crystal & space group & theory & estimated depth of the Eu²⁺ 5d level below the conduction band minimum [eV] \\
\hline
RbSrBr3 & Pnma & r2SCAN+U, at the ground state's structure & 0.81 \\
beta-KSiH$_3$ & - & r2SCAN+U, at the ground state's structure & 0.96 \\
KBa$_4$B$_3$N$_6$ & Im$\bar{3}$m, No. 229 & r2SCAN+U, at the ground state's structure & 0.17 \\
SrBr$_2$ & P$\bar{3}$m1, No. 164 & r2SCAN+U, at the ground state's structure & 0.92 \\
CsKSi2H6 & R-3m & r2SCAN+U ΔSCF estimate & 1.26 \\
KLiSi$_2$O$_5$ & P2$_1$, No. 4 & r2SCAN+U, at the ground state's structure & 0.87 \\
CsBa$_2$Br$_3$Cl$_2$ & P2$_1$/c, No. 14 & r2SCAN+U, at the ground state's structure & 1.04 \\